{"formula": "M-type hexaferrite BaFe12O19", "xc": "r2SCAN+U, harmonic", "remark": "with Born charges and ε∞ in PBEsol+U", "highest zone-centre mode frequency (LO/TO splitting included) [cm-1]": 717}
{"formula": "TmPO4", "sg": "I41/amd", "xc": "r2SCAN+D4", "highest zone-centre mode frequency (LO/TO splitting included) [cm-1]": 1200}
{"formula": "xenotime YbPO4", "xc": "LDA", "remark": "the same as without the splitting, since it is a metal in LDA", "highest zone-centre mode frequency (LO/TO splitting included) [cm-1]": 1059}
{"formula": "Cs2HfF6", "sg": "P-3m1, trigonal", "xc": "HSE06+D3", "highest zone-centre mode frequency (LO/TO splitting included) [cm-1]": 587}